r²SCAN gives C<sub>2</sub>HgN<sub>2</sub>O<sub>2</sub> [R-3m] an optical dielectric constant of 3.08.